Computed values

PdPtP<sub>4</sub> [P2<sub>1</sub>/c] was studied in r2SCAN, of the electrons alone, at long wavelengths, where its linear birefringence equals 0.908 and its index of refraction (n) equals 4.404.
Within DFT (r2SCAN), Ni<sub>6</sub>SnTe<sub>2</sub> [I4mm] is found to have a mean atomic volume of 15 Å3/atom.
TiTa<sub>2</sub>Ge<sub>2</sub> [P4/mbm] was studied in DFT (r2SCAN), where its mean atomic volume equals 16 Å3/atom.
InSb2Te [R-3m] (wavelength: 532, thickness: 10) was studied in DFT-PBE, where its b* (yellowness/blueness) equals 2, its CIELAB chroma C*<sub>ab</sub> equals 2, its integrated solar absorptance A<sub>sol</sub> of an optically flat surface equals 8 %, its visible light transmittance of a 10 nm thick film equals 28 % and its bandwidth of hyperbolic dispersion equals 0.00 eV.